Task: estimate the PBE+D3(BJ) result for HfPt2Te6 [C2/m].
Answer: density of states within about 0.2 eV of the Fermi level 0.307 states/eV per atom